- SrI2-type calcium chloride: DFT-r2SCAN calculated least direct gap 6.18 eV; vs experiment: CaCl2 (Pnnm): band gap 10.5 eV (single crystal, XPS and quantum yield)